Calculated properties

Calculations on a Ga atom (bonded to 4 O; to 5 O without the defect; 2.44 Å from the defect) at an O vacancy holding one H (charge +1; as H on metal; the missing O was bonded to 3 Ga and 1 Zn; nearest metals Ga at 2.1 Å, Zn at 2.2 Å, Ga at 2.4 Å, Ga at 2.5 Å and Ga at 3.1 Å) in InGaZnO4 (amorphous, low density, 5.53 g/cm³) with r²SCAN (remark: not checked against measurements; a learned potential made the glass; the structure isn't a minimum in HSE06; without the cell's charged background, about 0.2 eV higher per unit of positive charge; with the core hole its sign may differ) yield a Ga 1s XPS binding energy shift (initial-state approximation) referenced to the mean of all Ga sites in the defect-free film of 0.00 eV and an initial-state Ga 1s core-level shift (CLS) from the same atom's binding energy in the pristine structure of 0.46 eV.